DFT results

According to r2SCAN, a neutral S vacancy (next to 1 Cd, 2 Mg and 1 Zn) in Cd2MgZnS3Te in Pm (32-atom cell, from the pure elements) has a formation energy of 3.82 eV.
According to PBEsol, the (100) surface of Mg3SSeTe in Imm2 (6.4 Å film) has a surface energy of 0.49 J/m².
At the PBE level, HfTiMo2C4 in #12 shows a formation energy of -0.49 eV per atom.
According to PBEsol, the (010) surface plane of In3P2Sb in #44 (19.4-Å-thick slab) has an electron affinity of 4.26 eV.